Compound  Symmetry  System  Functional  Remark  Result
BiSbTe$_3$  P2/m, monoclinic  Cu at an interstitial site, ordered compound, μ$_i$ set to the pure elements  r2SCAN+rVV10 with HSE06 band edges  an unsure finite-size correction; a lower state may be missing; not checked against measurements  defect formation enthalpy with the Fermi energy at midgap 0.55 eV; stable charge state q at midgap E$_F$ 1 e
ordered Ga$_{0.25}$Al$_{0.75}$P  P-43m, cubic  substitutional Cr impurity at the Al site, ordered compound, μ$_i$ set to the pure elements  r2SCAN with HSE06 band edges  not checked against measurements  defect formation enthalpy with the Fermi energy at midgap 1.97 eV; stable charge state q at midgap E$_F$ 0.00 e
MgZnSe2  P-4m2  Hf on Zn's site, an ordered alloy, with the pure elements as reservoirs  r2SCAN+rVV10 with HSE06 band edges  not checked against measurements  defect formation enthalpy with the Fermi energy at midgap -0.12 eV; stable charge state q at midgap E$_F$ 2 e
wurtzite CdSe  P63mc  Bi on Se's site, with the pure elements as reservoirs  hybrid DFT (HSE06)  not checked against measurements  defect formation enthalpy with the Fermi energy at midgap 3.05 eV; stable charge state q at midgap E$_F$ 0.00 e; formation energy (charge +3, Fermi level at VBM) 1.67 eV; formation energy (charge +1, Fermi level at VBM) 2.49 eV; formation energy (charge 0, Fermi level at VBM) 3.05 eV; formation energy (charge -1, Fermi level at VBM) 4.13 eV
ordered ZnSe$_{0.25}$S$_{0.75}$  P-43m, cubic  F at an interstitial site, ordered compound, μ$_i$ set to the pure elements  hybrid DFT (HSE06)  a lower state may be missing; not checked against measurements  defect formation enthalpy with the Fermi energy at midgap -1.97 eV; stable charge state q at midgap E$_F$ -1 e; formation energy (charge +1, Fermi level at VBM) -1.35 eV; formation energy (charge -1, Fermi level at VBM) -0.45 eV
WO$_3$ (tungstic oxide)  P2$_1$/c, monoclinic  substitutional Pd impurity at the W site, chemical potentials referenced to the elemental phases  rev-vdW-DF2 with HSE06 band edges  not checked against measurements  defect formation enthalpy with the Fermi energy at midgap 10.04 eV; stable charge state q at midgap E$_F$ -2 e
rutile MgF2  P42/mnm  Bi on Mg's site, with the pure elements as reservoirs  rev-vdW-DF2 with HSE06 band edges  not checked against measurements  defect formation enthalpy with the Fermi energy at midgap 5.79 eV; stable charge state q at midgap E$_F$ 1 e
HfSiO4  I41/amd  Mn on Si's site, with the pure elements as reservoirs  hybrid DFT (HSE06)  a hybrid suits this metal reservoir poorly; not checked against measurements  defect formation enthalpy with the Fermi energy at midgap 4.24 eV; stable charge state q at midgap E$_F$ -1 e; formation energy (charge +2, Fermi level at VBM) 2.96 eV; formation energy (charge +1, Fermi level at VBM) 3.06 eV; formation energy (charge 0, Fermi level at VBM) 4.81 eV; formation energy (charge -1, Fermi level at VBM) 7.86 eV
ordered In$_{0.25}$Al$_{0.75}$As  P-43m, cubic  substitutional Fe impurity at the In site, ordered compound, μ$_i$ set to the pure elements  rev-vdW-DF2 with HSE06 band edges  not checked against measurements  defect formation enthalpy with the Fermi energy at midgap 1.56 eV; stable charge state q at midgap E$_F$ 0.00 e
normal spinel magnesium aluminum oxide  -  substitutional Ti impurity at the Al site, chemical potentials referenced to the elemental phases  hybrid DFT (HSE06)  a hybrid suits this metal reservoir poorly; not checked against measurements  defect formation enthalpy with the Fermi energy at midgap 0.20 eV; stable charge state q at midgap E$_F$ 1 e; formation energy (charge +1, Fermi level at VBM) -3.39 eV; formation energy (charge 0, Fermi level at VBM) 0.59 eV; formation energy (charge -1, Fermi level at VBM) 6.78 eV
galena (lead sulphide)  -  substitutional C impurity at the S site, chemical potentials referenced to the elemental phases  hybrid DFT (HSE06)  not checked against measurements  defect formation enthalpy with the Fermi energy at midgap 5.42 eV; stable charge state q at midgap E$_F$ -2 e; formation energy (charge +4, Fermi level at VBM) 5.19 eV; formation energy (charge +3, Fermi level at VBM) 5.27 eV; formation energy (charge -2, Fermi level at VBM) 6.22 eV
ceria (cerium(IV) oxide)  Fm-3m, cubic  substitutional Rh impurity at the Ce site, chemical potentials referenced to the elemental phases  rev-vdW-DF2 with HSE06 band edges  not checked against measurements  defect formation enthalpy with the Fermi energy at midgap 10.97 eV; stable charge state q at midgap E$_F$ 1 e
rhombohedral BaTiO3  R3m  interstitial Au, with the pure elements as reservoirs  r2SCAN with HSE06 band edges  a lower state may be missing; not checked against measurements  defect formation enthalpy with the Fermi energy at midgap 5.67 eV; stable charge state q at midgap E$_F$ 3 e
ordered Ga$_{0.125}$Al$_{0.875}$N  Cm, monoclinic  substitutional Ir impurity at the Ga site, ordered compound, μ$_i$ set to the pure elements  hybrid DFT (HSE06)  a hybrid suits this metal reservoir poorly; not checked against measurements  defect formation enthalpy with the Fermi energy at midgap 5.63 eV; stable charge state q at midgap E$_F$ 0.00 e; formation energy (charge +2, Fermi level at VBM) 1.88 eV; formation energy (charge +1, Fermi level at VBM) 3.42 eV; formation energy (charge 0, Fermi level at VBM) 5.63 eV; formation energy (charge -1, Fermi level at VBM) 8.74 eV
alpha-tellurium dioxide  P4$_1$2$_1$2, tetragonal  substitutional vanadium impurity at the Te site, chemical potentials referenced to the elemental phases  hybrid DFT (HSE06)  a hybrid suits this metal reservoir poorly; not checked against measurements  defect formation enthalpy with the Fermi energy at midgap -3.94 eV; stable charge state q at midgap E$_F$ 0.00 e; formation energy (charge +1, Fermi level at VBM) -5.82 eV; formation energy (charge 0, Fermi level at VBM) -3.94 eV; formation energy (charge -1, Fermi level at VBM) -1.64 eV; formation energy (charge -3, Fermi level at VBM) 4.58 eV
ordered Ga$_{0.75}$Al$_{0.25}$P  P-43m, cubic  substitutional Gd impurity at the Ga site, ordered compound, μ$_i$ set to the pure elements  hybrid DFT (HSE06)  the guest's 4f shell is frozen; not checked against measurements  defect formation enthalpy with the Fermi energy at midgap -0.01 eV; stable charge state q at midgap E$_F$ 0.00 e; formation energy (charge 0, Fermi level at VBM) -0.01 eV
monoclinic As2Se3  P21/c  Pd on As's site, on the 4e site with 3 Se neighbours at a mean 2.42 Å, with the pure elements as reservoirs  rev-vdW-DF2 with HSE06 band edges  not checked against measurements  defect formation enthalpy with the Fermi energy at midgap 0.87 eV; stable charge state q at midgap E$_F$ 0.00 e
cubic perovskite strontium titanium oxide  -  substitutional Bi impurity at the Sr site, chemical potentials referenced to the elemental phases  r2SCAN with HSE06 band edges  not checked against measurements  defect formation enthalpy with the Fermi energy at midgap 4.35 eV; stable charge state q at midgap E$_F$ 1 e
Ga7AlAs8  F-43m  Gd on Ga's site, an ordered alloy, on the 24g site with 4 As neighbours at a mean 2.46 Å, with the pure elements as reservoirs  r2SCAN with HSE06 band edges  the guest's 4f shell is frozen; not checked against measurements  defect formation enthalpy with the Fermi energy at midgap -0.29 eV; stable charge state q at midgap E$_F$ 0.00 e
YAl$_3$N$_4$  Cm, monoclinic  substitutional Gd impurity at the Y site, ordered compound, μ$_i$ set to the pure elements  rev-vdW-DF2 with HSE06 band edges  the guest's 4f shell is frozen; not checked against measurements  defect formation enthalpy with the Fermi energy at midgap 0.54 eV; stable charge state q at midgap E$_F$ 0.00 e
quartz-type germanium oxide  -  substitutional Au impurity at the Ge site, chemical potentials referenced to the elemental phases  rev-vdW-DF2 with HSE06 band edges  not checked against measurements  defect formation enthalpy with the Fermi energy at midgap 7.59 eV; stable charge state q at midgap E$_F$ -1 e
stibnite antimony(III) sulfide  Pnma, orthorhombic  Ru at an interstitial site, chemical potentials referenced to the elemental phases  r2SCAN+rVV10 with HSE06 band edges  a lower state may be missing; not checked against measurements  defect formation enthalpy with the Fermi energy at midgap 0.73 eV; stable charge state q at midgap E$_F$ 2 e
inverse spinel zinc orthostannate  P4$_1$22, tetragonal  substitutional Pd impurity at the Zn site, Wyckoff 4a site with 6 O neighbours, mean distance 2.13 Å, chemical potentials set to the elemental phases  r2SCAN with HSE06 band edges  not checked against measurements  defect formation enthalpy with the Fermi energy at midgap 2.31 eV; stable charge state q at midgap E$_F$ 2 e
Dy$_2$O$_3$ (dysprosium(III) oxide)  Ia-3, cubic  substitutional Pt impurity at the Dy site, Wyckoff position 24d, 6 O neighbors, mean distance 2.28 Å, chemical potentials referenced to the elemental phases (Δμ$_i$ = 0)  rev-vdW-DF2 with HSE06 band edges  the guest's 4f shell is frozen; not checked against measurements  defect formation enthalpy with the Fermi energy at midgap 9.39 eV; stable charge state q at midgap E$_F$ -1 e
PbZrO$_3$ (lead zirconium oxide)  Pbam, orthorhombic  substitutional N impurity at the O site, 4f site, 2 Zr neighbours at a mean 2.05 Å, elemental reservoirs  hybrid DFT (HSE06)  not checked against measurements  defect formation enthalpy with the Fermi energy at midgap 4.37 eV; stable charge state q at midgap E$_F$ -1 e; formation energy (charge -1, Fermi level at VBM) 6.33 eV
2H-MoTe2  P63/mmc  interstitial H, with the pure elements as reservoirs  r2SCAN+rVV10 with HSE06 band edges  not checked against measurements  defect formation enthalpy with the Fermi energy at midgap 0.31 eV; stable charge state q at midgap E$_F$ 1 e
Si$_2$CN$_4$ (silicon carbodiimide nitride)  Aea2, orthorhombic  substitutional Ta impurity at the C site, chemical potentials referenced to the elemental phases  hybrid DFT (HSE06)  a hybrid suits this metal reservoir poorly; not checked against measurements  defect formation enthalpy with the Fermi energy at midgap 1.42 eV; stable charge state q at midgap E$_F$ 1 e; formation energy (charge +2, Fermi level at VBM) -2.06 eV; formation energy (charge +1, Fermi level at VBM) -1.48 eV; formation energy (charge -1, Fermi level at VBM) 4.97 eV; formation energy (charge -3, Fermi level at VBM) 13.75 eV
zinc-blende indium(III) antimonide  F-43m, cubic  substitutional Ca impurity at the In site, chemical potentials referenced to the elemental phases  r2SCAN+rVV10 with HSE06 band edges  an unsure finite-size correction; not checked against measurements  defect formation enthalpy with the Fermi energy at midgap -0.01 eV; stable charge state q at midgap E$_F$ -1 e
Al2SbAs  P-4m2  Zr on Al's site, an ordered alloy, with the pure elements as reservoirs  rev-vdW-DF2 with HSE06 band edges  not checked against measurements  defect formation enthalpy with the Fermi energy at midgap 0.92 eV; stable charge state q at midgap E$_F$ 1 e
HfO$_2$ (hafnium dioxide)  Pca2$_1$, orthorhombic  substitutional Co impurity at the Hf site, chemical potentials referenced to the elemental phases  hybrid DFT (HSE06)  a hybrid suits this metal reservoir poorly; not checked against measurements  defect formation enthalpy with the Fermi energy at midgap 6.64 eV; stable charge state q at midgap E$_F$ -2 e; formation energy (charge +2, Fermi level at VBM) 7.85 eV; formation energy (charge -1, Fermi level at VBM) 10.70 eV; formation energy (charge -2, Fermi level at VBM) 12.74 eV; formation energy (charge -3, Fermi level at VBM) 18.45 eV
rock-salt lead(II) selenide  Fm-3m, cubic  substitutional Mo impurity at the Pb site, chemical potentials referenced to the elemental phases  r2SCAN+rVV10 with HSE06 band edges  not checked against measurements  defect formation enthalpy with the Fermi energy at midgap 1.47 eV; stable charge state q at midgap E$_F$ 1 e
Ge4Se3S  P-1  Zn on Ge's site, an ordered alloy, on the 2i site with 1 S + 2 Se neighbours at a mean 2.53 Å, with the pure elements as reservoirs  rev-vdW-DF2 with HSE06 band edges  not checked against measurements  defect formation enthalpy with the Fermi energy at midgap -0.08 eV; stable charge state q at midgap E$_F$ 0.00 e